Relaxed structures from a DFT study of the gas-phase ligand exchange Ir(Me-amd)(CO)2 + SiH3N(CH3)2 → Ir(N(CH3)2)(CO)2 + SiH3N(C(CH3)(NCH3))(CH3); Me-amd: N,N'-dimethylacetamidinate

They can include metastable forms and fragments. Learned potentials proposed many of the starting structures.

An intermediate (8 C, 18 H, 1 Ir, 3 N, 2 O and 1 Si atoms, singlet), relaxed in ωB97X-D3(BJ):
33
pbc="F F F"
Ir 0.052 -0.497 1.898
C -0.114 2.473 1.477
H -0.734 2.213 2.343
H 0.792 2.983 1.849
H -0.694 3.182 0.867
N 0.206 1.242 0.747
C 0.595 1.332 -0.509
C 0.833 2.699 -1.116
H -0.082 3.066 -1.61
H 1.628 2.663 -1.868
H 1.124 3.43 -0.354
N 0.767 0.259 -1.287
C 1.083 0.471 -2.705
H 0.991 -0.487 -3.231
H 0.377 1.175 -3.169
H 2.114 0.828 -2.86
C 0.983 0.319 3.289
O 1.573 0.821 4.135
C -0.169 -2.005 2.965
O -0.308 -2.917 3.644
C -1.334 -2.754 0.406
H -2.141 -2.787 1.156
H -1.721 -3.168 -0.541
H -0.509 -3.399 0.739
N -0.854 -1.378 0.203
C -1.949 -0.632 -0.427
H -2.882 -0.742 0.152
H -2.128 -1.022 -1.447
H -1.719 0.435 -0.495
Si 0.802 -1.562 -0.912
H -0.039 -2.307 -1.91
H 2.109 -1.634 -1.702
H 1.35 -2.301 0.271
